Computed values

formula & case & functional & remark & result \\
\hline
interfacial diffusion of Ti at the Cu(111)/β-Si₃N₄(0001) coincidence interface & 9:1 coincidence cell, rotation angle 0°, Si₃N₄ strained by -0.3% and -0.3% & DFT (r2SCAN) & this method missed its lab check; an idealized interface & E_seg relative to the most stable bulk Cu site (negative = bound) -0.85 eV \\
nickel impurity at a Σ13 (510)/[001] symmetric tilt grain boundary in face-centered cubic copper & boundary loaded with 1.02 solute atoms per nm² & DFT (r2SCAN) & this method missed its lab check; the solute's site lies off the boundary plane & lowest segregation energy E_seg,min with respect to the most stable solute site in bulk Cu (negative if bound) 0.01 eV \\
S diffusion along the coincidence interface of Cu(111) with Al-terminated wurtzite AlN(0001) & 13:9 coincidence cell, rotation angle 13.9°, AlN strained by -2.2% and -2.2% & DFT (PBEsol) & the same calculation in r2SCAN missed its lab check; an idealized interface & E_seg relative to the most stable bulk Cu site (negative = bound) -1.11 eV \\